| formula | symmetry | functional | energy separation ΔE to the next valence band [eV] |
|---|---|---|---|
| protactinium(V) chloride | C2/c | r²SCAN+rVV10 | 0.00 |
| Cs2NaRhCl6 | Fm-3m | r²SCAN+rVV10 | 0.00 |
| Cs2UO2Se2 | C2/m | r²SCAN+rVV10 | 0.05 |
| Cl<sub>6</sub>CsMgY | P312 | r²SCAN+rVV10 | 0.00 |
| C<sub>17</sub>H<sub>15</sub>ClO | P-1 | r²SCAN+rVV10 | 0.19 |
| K<sub>2</sub>O<sub>6</sub>TeZr | Fm-3m | r²SCAN | 0.00 |
| K<sub>3</sub>MoO<sub>7</sub>P | C2/m | r²SCAN | 0.07 |
| HgCd3Cl8 | R-3m | r²SCAN+rVV10 | 0.00 |
| GeNiS<sub>3</sub> | C2/m | r²SCAN+rVV10 | 0.13 |
| At<sub>2</sub>Ge | R-3m | r²SCAN+rVV10 | 0.71 |
| C<sub>6</sub>H<sub>8</sub>Cl<sub>2</sub>N<sub>2</sub>Pd | P2/c | r²SCAN+rVV10 | 0.93 |
| O<sub>7</sub>Si<sub>2</sub>SrZr | C2 | r²SCAN | 0.14 |
| Ga<sub>4</sub>Se<sub>7</sub>Si | Pc | r²SCAN+rVV10 | 0.04 |
| BiRbS<sub>3</sub>Zn | P2<sub>1</sub>/m | r²SCAN+rVV10 | 0.06 |
| Ba6HfO8 | Fm-3m | r²SCAN | 0.00 |
| O<sub>6</sub>TaTlZr | P4<sub>2</sub>nm | r²SCAN | 0.21 |
| Na<sub>2</sub>Se<sub>3</sub>Tl<sub>2</sub> | C2/m | r²SCAN+rVV10 | 0.78 |
| C<sub>14</sub>H<sub>15</sub>NO<sub>5</sub> | P1 | r²SCAN+rVV10 | 0.58 |
| Mo<sub>2</sub>Se<sub>2</sub>Te<sub>4</sub>W | P3m1 | r²SCAN+rVV10 | 0.12 |
| YBi15Ti12O48 | P1 | r²SCAN | 0.02 |
| Tl3PrDy2Te6 | C2/m | r²SCAN+rVV10 | 0.90 |
| ClPSe | C2/m | r²SCAN+rVV10 | 0.44 |
| K<sub>3</sub>O<sub>6</sub>Tb<sub>2</sub>Y | C2/m | r²SCAN | 0.00 |
| F<sub>6</sub>Fr<sub>2</sub>Pb | P-3m1 | r²SCAN | 0.00 |
| C3H4AgN3 | Pna21 | r²SCAN+rVV10 | 0.00 |
| CaN<sub>2</sub>Sn | R-3m | r²SCAN | 0.00 |
| ordered SnTe<sub>0.25</sub>S<sub>0.75</sub> | Pmn2<sub>1</sub> | r²SCAN+rVV10 | 0.00 |
| O<sub>21</sub>P<sub>6</sub>RuTa<sub>2</sub> | P2<sub>1</sub>/c | r²SCAN | 0.00 |
| dipotassium pentafluoroaluminate | P4/mmm | r²SCAN | 0.36 |
| F<sub>3</sub>FrPb | R3c | r²SCAN | 2.66 |
| Ga<sub>2</sub>HgS<sub>2</sub>Se<sub>2</sub> | C2 | r²SCAN+rVV10 | 0.07 |
| Ag<sub>2</sub>F<sub>8</sub>GePb | P2/m | r²SCAN | 0.24 |